Simulation summary

crystal  case  method  remark  result
the reaction CNH2* → CNH* + H* on Si-terminated tetragonal MoSi2(112)  -  rev-vdW-DF2  this method missed its lab check  forward activation barrier from the adsorbed reactant 1.22 eV
*Al(CH3CH(CH2)CH3)3Cl → *Al(CH3CH(CH2)CH3)2Cl + *CH3CH(CH2)CH3 on Al3Ta(110) (Al-terminated)  -  RPBE//rev-vdW-DF2  an earlier saddle may be higher; only an estimate, as no saddle converged; further bonds break past the saddle  forward activation barrier from the adsorbed reactant 0.55 eV
formation of MoO* and O* from MoO2* on the Mo/N-terminated β-Mo2N(001) slab  -  rev-vdW-DF2  this method missed its lab check  forward activation barrier from the adsorbed reactant 1.86 eV
*BHF2 → *BF2 + *H over Ru(0001)  -  RPBE//rev-vdW-DF2  -  forward activation barrier from the adsorbed reactant 0.01 eV; transition-state level on the energy profile, with the gas-phase reactant as zero -0.37 eV
*CH3CH → *CH2CH + *H over Mo(110)  -  rev-vdW-DF2  this method missed its lab check  forward activation barrier from the adsorbed reactant 0.21 eV
*CH3OH → *CH3O + *H over Ni(111)  -  RPBE//rev-vdW-DF2  -  forward activation barrier from the adsorbed reactant 1.06 eV; transition-state level on the energy profile, with the gas-phase reactant as zero 1.06 eV
*CH2NH → *CHNH + *H over Rh(111)  -  rev-vdW-DF2  this method missed its lab check  forward activation barrier from the adsorbed reactant 0.44 eV; transition-state level on the energy profile, with the gas-phase reactant as zero -1.28 eV
AlH2F* → AlH2* + F* on the Al-terminated Al3Ti(110) surface  -  RPBE//rev-vdW-DF2  -  forward activation barrier from the adsorbed reactant 0.53 eV; transition-state level on the energy profile, with the gas-phase reactant as zero -0.86 eV
the reaction Ir(MeCp)(chd)* → Ir(chd)* + (MeCp)* on Ir(111) precovered with 3.7 NH per nm²  1.61 nm² cell, chd: 1,3-cyclohexadiene  rev-vdW-DF2  this method missed its lab check on clean surfaces' barriers; the search may have missed a lower arrangement of the layer; DFT didn't follow the whole path  forward activation barrier from the adsorbed reactant 1.05 eV
H2* cracking to 2 atomic H* on a NiSi(111) slab with an Ni/Si mixed termination  -  RPBE//rev-vdW-DF2  -  forward activation barrier from the adsorbed reactant 0.28 eV; transition-state level on the energy profile, with the gas-phase reactant as zero 0.29 eV